When the (11-20) face of rubidium zinc phosphide RbZnP (space group P6₃/mmc) (film thickness 6.1 Å) is calculated with HISS, the computed smallest direct gap is 1.978 eV.
When Cs₂TcBr₄I₂(100) surface (space group I4/mmm) (film thickness 11.7 Å) is calculated with DFT-PBEsol, the surface energy is 0.1 J/m2.
When the (110) face of aluminum vanadium oxide AlVO₄ (space group Cmcm) (film thickness 9.1 Å) is calculated with WC (remark: doubtful: it includes the strain energy of another functional's geometry), the surface energy is 1.5 J/m2.
When the (100) face of InSn₃Bi intermetallic (space group P2₁/m) (film thickness 7.7 Å) is calculated with DFT-PBEsol, the surface energy is 0.4 J/m2.